Formula & Space group & Case & Theory & Remark & Ideal strength with lateral strains fixed at zero (first peak in true stress) [GPa] & Engineering strain corresponding to the ideal tensile strength [%] \\
\hline
tetragonal tantalum trialuminide & I4/mmm & D0₂₂ structure, uniaxial strain (not stress) normal to (100), lateral lattice constrained & PBEsol & not checked against measurements; in r2SCAN an instability sets in before the peak & 29.3 & 27 \\
cubic ruthenium & Fm3̄m & uniaxial strain ⊥ (110), zero transverse strain & PBEsol & not checked against measurements; in r2SCAN an instability sets in before the peak & 55.3 & 21 \\
orthorhombic titanium disilicide & Fddd & C54-type, b < a < c setting, uniaxial deformation normal to the (010) plane, zero transverse strain & PBEsol & not checked against measurements; in r2SCAN an instability sets in before the peak & 30.2 & 21 \\